Compound, Case, Method, Result
gaseous Cu(dmae)2, name: bis(2-dimethylaminoethoxo)copper, ωB97M-V//ωB97X-D3(BJ), cation energy change on optimisation from the neutral molecule's geometry -0.58 eV
gaseous V(NtBu)Br3, name: tribromo(tert-butylimido)vanadium, ωB97M-V//ωB97X-D3(BJ), cation energy change on optimisation from the neutral molecule's geometry -0.28 eV; anion energy change on optimisation from the neutral molecule's geometry -0.51 eV